{"compound": "AlKS₄Zn₂", "space_group": "I4̄2m, no. 121", "method": "DFT-PBEsol", "ΔHf [eV per atom]": -0.9}
{"compound": "As₄GeSiZn₂", "space_group": "I4̄, no. 82", "method": "PBEsol+SOC", "remark": "doubtful: it includes the strain energy of another functional's geometry", "ΔHf [eV per atom]": -0.1}
{"compound": "Bi2SeO6", "space_group": "Ccce", "method": "DFT-PBEsol", "ΔHf [eV per atom]": -1.1}
{"compound": "A15 PtV₃", "space_group": "Pm3̄n, no. 223", "method": "DFT-HSE06", "ΔHf [eV per atom]": -0.5}